Simulation summary

| Crystal | Space group | Theory | Bulk modulus [GPa] |
|---|---|---|---|
| Ca2Co3Zn | No. 166 | SevenNet-0 (machine-learned potential) | 73 |